compound; space group; case; method; remark; result
Zr2HfCo6Si6; #12; +0.8% biaxial strain in the (001) plane; PBEsol; -; "DOS near EF (about ±0.4 eV) 0.586 states/eV per atom; E(ε) − E(0) 2.074 meV atom⁻¹; mean in-plane stress (negative in compression) 3.074 GPa"
CuAu-ordered Ga0.5Al0.5As; #115; -3% uniaxial strain along [100]; r2SCAN+D4; -; "hole conductivity effective mass (directional harmonic mean) 0.202 m₀; E(ε) − E(0) 8.174 meV atom⁻¹; uniaxial stress (tension positive) -3.923 GPa"
GaAlAsSb; P3m1; +3.6% shear strain between [1-100] and [0001]; PBEsol; -; "E(ε) − E(0) 2.709 meV atom⁻¹; shearing stress 0.928 GPa"
VO2(B); C2/m; -; LDA; doubtful: differences from other cells or methods may come from unequal k-meshes, smearings or other settings; largest atomic spin magnetic moment 0.758 μB